DFT results

MACE-MPA-0 (machine-learned potential) run on ordered Cd0.2Zn0.8O (I-4) finished: elastic stiffness constant C44 = 54.98 GPa, Poisson's ratio (Voigt–Reuss–Hill average) = 0.367, isotropic aggregate VP = 5.360 km s⁻¹, polycrystalline transverse sound velocity = 2.459 km s⁻¹, elastic-constant Debye temperature TD = 349.0 K
PBEsol run on MgPbSnSe3 (P3m1) finished: elastic stiffness constant C44 = 40.78 GPa, Poisson's ratio (Voigt–Reuss–Hill average) = 0.283, isotropic aggregate VP = 3.864 km s⁻¹, polycrystalline transverse sound velocity = 2.125 km s⁻¹, elastic-constant Debye temperature TD = 240.7 K
PBEsol run on ordered Cs1.5KLi0.5Bi (R-3m) finished: elastic stiffness constant C44 = 3.75 GPa, ω_max(Γ) of the simulation cell = 423.5 cm-1, Poisson's ratio (Voigt–Reuss–Hill average) = 0.265, isotropic aggregate VP = 2.118 km s⁻¹, polycrystalline transverse sound velocity = 1.197 km s⁻¹, elastic-constant Debye temperature TD = 113.7 K
PET-MAD-S 1.6 (machine-learned potential) run on BaPdP (P-6m2) finished: elastic stiffness constant C44 = 30.17 GPa, Poisson's ratio (Voigt–Reuss–Hill average) = 0.313, isotropic aggregate VP = 4.200 km s⁻¹, polycrystalline transverse sound velocity = 2.190 km s⁻¹, elastic-constant Debye temperature TD = 252.1 K